First-principles data

HfMnRh2 in Fm-3m
functional: r²SCAN
colour parameter L*: 73
a* coordinate in CIELAB color space: 5
yellowness (b*): 1
chroma in the CIE L*a*b* colour space: 5

Y2Co5Ni5 in Pmmm
functional: r²SCAN
saturation magnetisation μ_0M_s: 0.73 T
DOS spin polarization at EF: -60 %

TiAu4Zn5 in P4/mmm
functional: r²SCAN
width of the hyperbolic region: 0.00 eV
interband ε2 averaged over 800–2500 nm: 46

Ca6RuTe2 in P-62m, recoil-free γ-ray resonance absorption by ruthenium-99
functional: r²SCAN+rVV10
ruthenium isomer shift referenced to metallic ruthenium: -0.19 mm/s
electric quadrupole interaction parameter eQV_zz for ruthenium: 0.38 mm/s
ruthenium electric field gradient (Vzz): 4.96 ×10²¹ V/m²
(Vxx − Vyy)/Vzz at the Ru site: 0.00